Calculated properties

DFT (r2SCAN) predicts that PrAuSn (P63mc, #186) has an electrons per atom (filled shells, Sn 5p) of 3.1 and a band centre from the Fermi level (filled shells, Sn 5p) of -2.81 eV.